crystal, symmetry, system, method, result
Mg2SiO4, P-3m1, -, PBEsol, lowest optical phonon frequency at Γ (imaginary shown as negative) 145.3 cm^-1
tetragonal ZnSnO2, No. 99, -, rev-vdW-DF2, D_calc 5.199 g/cm3; nearest-neighbor distance averaged over all atoms 2.072 Å; unit-cell edge length a 3.882 Å; lattice parameter c 4.579 Å; mean bond length between the Zn site and its 4 nearest neighbours 2.017 Å
PtNiGe2, Pmn21, "+1% biaxial strain in the (001) plane, other dimensions held", PBEsol, density of states N(E) averaged over approximately EF ± 0.2 eV 0.323 states/eV per atom; energy difference ΔE with respect to the unstrained lattice 3.044 meV atom⁻¹; mean in-plane normal stress in the tension-positive convention 3.459 GPa
trigonal GeSi2, No. 156, -, GW (G0W0@PBE), theoretical VBM–CBM gap 0.99 eV